DFT results

compound, case, functional, remark, result
CN on CN-precovered Ru(0001) (precoverage 3.9 nm⁻²), 1.02 nm² of surface per periodic cell, rev-vdW-DF2, -, smallest bond length between C of the adsorbate and Ru of the surface 2.00 angstrom; smallest bond length between N of the adsorbate and Ru of the surface 2.31 angstrom; length of the C–N bond in the adsorbed state 1.20 angstrom
CH3C(CH2)C(CH2)CH2 adsorbed on Ru/Si-terminated CsCl-type RuSi(110), -, rev-vdW-DF2, -, "smallest bond length between C of the adsorbate and Ru of the surface 2.26 angstrom; smallest bond length between C of the adsorbate and Si of the surface 1.95 angstrom; r_max(C–C), adsorbate-internal bonds 1.51 angstrom"
NiCp2 adsorbed on bare RuAl(110), "non-dissociative adsorption, θ = 1.00 nm⁻²", r2SCAN+rVV10, "partly dissociated, with a bond stretched by over 18%", shortest C_ads–Ru_surf bond distance 2.26 angstrom; shortest Ni_ads–Ru_surf bond distance 2.48 angstrom; shortest Ni_ads–Al_surf bond distance 2.38 angstrom; shortest C_ads–Al_surf bond distance 2.08 angstrom; shortest H_ads–Ru_surf bond distance 1.85 angstrom; largest adsorption-induced change in Ni-C bond length 1.481 angstrom